DFT-LDA predicts that the (100) face of ordered AlP₀.₅As₀.₅ (space group P4̄m2) (9.9 Å film) (remark: doubtful: it includes the strain energy of another functional's geometry) has a surface energy σ of 1.0 J m-2.
GGA-PBE gives PbIn (space group R3̄m) a unit-cell edge length a of 3.502 Å, a cell parameter along the c axis of 16.94 Å, a D_calc of 8.915 g cm⁻³, an average nearest-neighbor distance of 3.473 Å and a shortest nearest-neighbor distance of 3.473 Å.